DFT results

compound; symmetry; method; remark; total magnetic moment per atom [Bohr magnetons per atom]
CdMgO₂; Pmc2₁; HSE06; -; 0.00
SnCdSbP; Cc; r2SCAN; -; 0.00
GaHf₄C₃; P6₃/mmc; r2SCAN; -; 0.00
TaSnO₃; C2; r2SCAN; -; 0.00
PdGeTe₄; P-3m1; rev-vdW-DF2; -; 0.00
Ag₄TeO₅; C2/c; r²SCAN+rVV10; -; 0.00
Cd₅Se₄S; P3m1; r²SCAN+rVV10; -; 0.00
YMgGa3; I-4m2; r2SCAN; -; 0.00
PdCuS₂; P2₁/c; r2SCAN; -; 0.00
Ba2ZnSe3; Pnma; r2SCAN; -; 0.00
KBa4Sb3O; I4/mcm; r2SCAN; -; 0.00
V₄O₅F₇; P1; r²SCAN+U; the magnetic order is undecided; 0.19
GaTi₂C MAX phase; -; r2SCAN; -; 0.00
In₂PrLi; Fm-3m; r²SCAN+rVV10; 4f moments left out; 0.00
Mg₃SeS₂; Cc; r²SCAN+rVV10; -; 0.00
InTi₅Sb₂; I4/mcm; r2SCAN; -; 0.00